r2SCAN+rVV10 run on (101) surface of α-cristobalite SiO₂ with 4.9 Q³ silanols/nm², band of the Si-O stretch of O bonded to Al and Si (mixed with the Al-O stretch of O bonded to Al and Si; one mode per cell) at the reacting site after the step O-SiMe3* + AlMe3 → O-AlMe2* + SiMe4 (earlier: SiMe3(NMe2) binds at O-H and loses NMe2 as HNMe2), lateral cell size 1.6 nm² (remark: not checked against measurements; the product may have lower forms) finished: IR intensity per cell with the field normal to the surface = 180 km/mol
rev-vdW-DF2 run on otherwise H-covered Si(110), band of the Si-H stretch of SiH bonded to Ge and two Si (one mode per cell) beside the reacting site before the step SiHCl3(g) → SiHCl2* + Cl* (at two bonded surface atoms (bare Ge and bare Ge)), 1.3 nm² cell (remark: not checked against measurements) finished: IR intensity per cell with the field normal to the surface = 10 km/mol